{"formula": "ZrNi5Al4", "sg": "P4/mmm, no. 123", "xc": "r2SCAN meta-GGA", "net magnetic moment μ [μ_B/atom]": 0.04}
{"formula": "Mg2HfFeRh4", "sg": "P4/mmm, no. 123", "xc": "r2SCAN meta-GGA", "net magnetic moment μ [μ_B/atom]": 0.54}